{"compound": "InGaZnO4 (amorphous)", "system": "12 O atoms (those within 4 Å of the defect) at an O vacancy holding one H (charge +1; as H on metal; the missing O was bonded to 2 In, 1 Ga and 1 Zn; nearest metals Ga at 1.7 Å, In at 2.4 Å, Zn at 2.6 Å, In at 2.8 Å and Zn at 3.2 Å)", "method": "r2SCAN meta-GGA", "remark": "not checked against measurements; a learned potential made the glass; without the cell's charged background, about 0.2 eV higher per unit of positive charge", "mean initial-state O 1s binding-energy shift (relative to the same atoms without the defect) [eV]": 0.10}